{"formula": "(111) face of bare iridium", "case": "ordered monolayer of the phosphonic acid C2H7O3P (R-PO(OH)2 → RPO3H* + ½ H2, R = ethyl), 4.49 molecules per nm², 2 per cell", "xc": "optB88-vdW on rev-vdW-DF2 geometries", "remark": "not checked against measurements; a thicker slab probably binds a little more strongly", "grafting energy per molecule from the vapour onto the ungrafted surface (favourable when negative) [eV]": -1.52}
{"formula": "bare Pt(111)", "case": "ordered monolayer of the phosphonic acid C8H19O3P (R-PO(OH)2 → RPO3* + H2, R = octyl), 3.75 molecules per nm², 1 per cell", "xc": "BEEF-vdW on rev-vdW-DF2 geometries", "remark": "not checked against measurements", "grafting energy per molecule from the vapour onto the ungrafted surface (favourable when negative) [eV]": 0.17, "work function Φ of the uncoated substrate [eV]": 5.92}
{"formula": "pristine AlN(10-10)", "case": "ordered monolayer of the alcohol C10H5F17O (R-OH → RO* + H*, R = 1H,1H,2H,2H-perfluorodecyl, H* on a surface anion), 3.24 molecules per nm², 1 per cell", "xc": "BEEF-vdW on rev-vdW-DF2 geometries", "remark": "not checked against measurements", "grafting energy per molecule from the vapour onto the ungrafted surface (favourable when negative) [eV]": -3.88}
{"formula": "(110) face of bare tantalum", "case": "ordered monolayer of the alcohol C10H5F17O (R-OH → RO* + ½ H2, R = 1H,1H,2H,2H-perfluorodecyl), 3.72 molecules per nm², 2 per cell", "xc": "rev-vdW-DF2", "remark": "not checked against measurements", "grafting energy per molecule from the vapour onto the ungrafted surface (favourable when negative) [eV]": -2.80, "monolayer formation energy per unit area from the uncoated surface and the gas (negative if favourable) [eV/nm²]": -10.4, "work function Φ of the uncoated substrate [eV]": 5.06}